According to r²SCAN+rVV10, SiMe3(OEt) adsorbed on Si(100)-(2×1), with one Cl on each dimer atom (molecular adsorbate, areal density 0.85 nm⁻²) (remark: not checked against measurements) has an adsorption energy (negative if bound) of -0.42 eV.
At the HSE06-D3//r²SCAN+rVV10 level, SiMe3(NMe2) adsorbed on α-quartz SiO2(0001) with 9.7 geminal silanols per nm² (molecular adsorbate, areal density 0.70 nm⁻²) (remark: the same calculation in r2SCAN+rVV10 missed its lab check) shows an adsorption energy (negative if bound) of -0.80 eV.
According to ωB97M-V//r²SCAN+rVV10, AlMe3 adsorbed on hydroxylated α-Al2O3(1-102), with 4.1 terminal OH and 4.1 bridging OH per nm² (molecular adsorbate, areal density 0.82 nm⁻²) (remark: not checked against measurements; counts from the monomer, though the vapour can be largely dimers; at best metastable, as a reacted form is lower in r2SCAN+rVV10) has an adsorption energy (negative if bound) of -1.88 eV.
At the RPBE-D3//r²SCAN+rVV10 level, SiMe3Cl adsorbed on aminated monoclinic HfO2(001), with 3.8 bridging NH2 and 3.8 bridging OH per nm² (molecular adsorbate, areal density 0.95 nm⁻²) (remark: not checked against measurements; the surface is metastable, as it has a lower form; at best metastable, as a reacted form is lower in r2SCAN+rVV10) shows an adsorption energy (negative if bound) of -0.52 eV.
At the rev-vdW-DF2 level, C6H6 adsorbed on Mo(111) (remark: this method missed its lab check) shows an adsorption energy E_ads (negative = bound) of -1.95 eV and an energy of formation from CH4(g) and H2(g) of 4.41 eV.